Computed values

| crystal | symmetry | system | functional | remark | result | experiment |
|---|---|---|---|---|---|---|
| tetragonal Fe₂CoPd | P4/mmm | in the Fe₂CoNi lattice | GGA-PBEsol | - | mean NN distance 2.394 Å; average Pd-site bond length (14 nearest neighbors) 2.633 Å | - |
| trigonal Mo₂S₃Se | P3m1 | [1-100] axis strained uniaxially by -3% | HSEsol | doubtful: it includes the strain energy of another functional's geometry | strain energy 5.882 meV per atom | - |
| orthorhombic tridymite (silica) | C222₁ | - | PBE+D4 | - | average electron effective mass 3.56 m0 | SiO2 (amorphous): electron mass 0.5 m_e (film, tunnelling effective mass, thermally grown thin oxide, Fowler-Nordheim tunnelling) |
| Ca2ReCrO6 | Fm-3m | - | PBE+U | - | calculated band gap on the k-point mesh, which may exceed the true gap (0 if below 0.1 eV) 0.00 eV | - |